Calculated properties

r²SCAN+rVV10 predicts that Pb2TlLiBr6 (space group No. 146) has an electron mass (in the ab plane) of 1.1 m_e and an electron mass (along c) of 1.2 m_e.
r²SCAN+rVV10 predicts that GaTl2NaI4 (space group No. 10) has an electron mass (at 3° from [101]) of 0.23 m_e, an electron mass (along b) of 0.29 m_e and an electron mass (at 4° from [10−1]) of 0.61 m_e.
r²SCAN+rVV10 predicts that RuCdCsCl6 (space group No. 5) has an electron mass (at 2° from c) of 7.1 m_e and an electron mass (along b) of 19 m_e.
r2SCAN meta-GGA predicts that Li4BiCuO6 (space group C2) has an electron mass (along b) of 7.2 m_e, an electron mass (at 4° from a) of 9.5 m_e and an electron mass (at 4° from the normal to the ab plane) of 38 m_e.
r²SCAN+U predicts that VZnBi2O6 (space group No. 8) has an electron mass (along b) of 0.36 m_e, an electron mass (at 4° from a) of 0.38 m_e and an electron mass (at 4° from the normal to the ab plane) of 0.42 m_e.
r²SCAN+rVV10 predicts that TlHgIrCl6 (space group P312) has an electron mass (in the ab plane) of 0.82 m_e and an electron mass (along c) of 0.67 m_e.
r2SCAN meta-GGA gives TaMgBiO5 (space group No. 14) an electron mass (at 2° from the normal to the bc plane) of 0.93 m_e, an electron mass (along b) of 1.4 m_e and an electron mass (at 2° from c) of 5.0 m_e.
r²SCAN+rVV10 gives AlBaBrCl4 (space group No. 12) an electron mass (along b) of 0.44 m_e, an electron mass (at 5° from the normal to the ab plane) of 0.57 m_e and an electron mass (at 5° from a) of 0.65 m_e.